G₀W₀@r2SCAN (with r2SCAN's spin-orbit coupling added) gives O8 Sn1 Te3 (space group Ia-3, No. 206) a calculated lowest direct G₀W₀ quasiparticle gap including SOC of 5.17 eV and a calculated ΔEg (direct minus fundamental, SOC-corrected G0W0) of 0.00 eV.
G₀W₀@r2SCAN gives PON (space group Pca21) a calculated lowest direct G₀W₀ quasiparticle gap including SOC of 7.41 eV and a calculated ΔEg (direct minus fundamental, SOC-corrected G0W0) of 0.05 eV.
G₀W₀@r2SCAN (with r2SCAN's spin-orbit coupling added) predicts that SrS2O6 (space group R-3m) has a calculated lowest direct G₀W₀ quasiparticle gap including SOC of 8.16 eV and a calculated ΔEg (direct minus fundamental, SOC-corrected G0W0) of 0.04 eV.
G₀W₀@r2SCAN (with r2SCAN's spin-orbit coupling added) predicts that AgScS2 (space group P3m1) has a calculated lowest direct G₀W₀ quasiparticle gap including SOC of 3.29 eV and a calculated ΔEg (direct minus fundamental, SOC-corrected G0W0) of 0.43 eV.
G₀W₀@r2SCAN (with r2SCAN's spin-orbit coupling added) gives O4 Te1 Zn1 (space group Cmmm, No. 65) a calculated lowest direct G₀W₀ quasiparticle gap including SOC of 2.64 eV and a calculated ΔEg (direct minus fundamental, SOC-corrected G0W0) of 0.03 eV.
G₀W₀@r2SCAN (with r2SCAN's spin-orbit coupling added) gives Be3 Mg1 Te4 (space group Pmn21, No. 31) a calculated lowest direct G₀W₀ quasiparticle gap including SOC of 3.38 eV and a calculated ΔEg (direct minus fundamental, SOC-corrected G0W0) of 0.00 eV.
G₀W₀@r2SCAN (with r2SCAN's spin-orbit coupling added) predicts that CdZnTe2 (space group I-42d) has a calculated lowest direct G₀W₀ quasiparticle gap including SOC of 1.83 eV and a calculated ΔEg (direct minus fundamental, SOC-corrected G0W0) of 0.00 eV.
G₀W₀@r2SCAN (with r2SCAN's spin-orbit coupling added) gives TaNbO2I4 (space group P1) a calculated lowest direct G₀W₀ quasiparticle gap including SOC of 1.86 eV and a calculated ΔEg (direct minus fundamental, SOC-corrected G0W0) of 0.09 eV.
G₀W₀@r2SCAN (with r2SCAN's spin-orbit coupling added) gives GaN (space group R3m) a calculated lowest direct G₀W₀ quasiparticle gap including SOC of 3.41 eV and a calculated ΔEg (direct minus fundamental, SOC-corrected G0W0) of 0.00 eV.
G₀W₀@r2SCAN (with r2SCAN's spin-orbit coupling added) predicts that B4 Ge1 O14 Si1 Sr4 (space group P1, No. 1) has a calculated lowest direct G₀W₀ quasiparticle gap including SOC of 7.75 eV and a calculated ΔEg (direct minus fundamental, SOC-corrected G0W0) of 0.00 eV.
G₀W₀@r2SCAN (with r2SCAN's spin-orbit coupling added) gives Bi1 Na2 Sb1 Se4 (space group C2, No. 5) a calculated lowest direct G₀W₀ quasiparticle gap including SOC of 0.80 eV and a calculated ΔEg (direct minus fundamental, SOC-corrected G0W0) of 0.12 eV.
G₀W₀@r2SCAN (with r2SCAN's spin-orbit coupling added) gives Ge1 Te2 Zn1 (space group P3m1, No. 156) a calculated lowest direct G₀W₀ quasiparticle gap including SOC of 1.72 eV and a calculated ΔEg (direct minus fundamental, SOC-corrected G0W0) of 0.35 eV.